crystal & space group & case & functional & ionisation energy [eV] \\
\hline
BeP₂ (0 0 1) & #92 & 12.7 Å thick film & DFT-PBEsol & 5.43 \\
ferberite (WFeO₄) & #13 & (0 0 1) face, 4.9 Å thick film & r²SCAN+rVV10 & 5.16 \\
CoSb2F12 & P-1 & sheet, 1 layer & rVV10 & 8.20 \\
Hf4ZrS8Te2 & C2/m & sheet, 2 layers & DFT-r2SCAN & 5.23 \\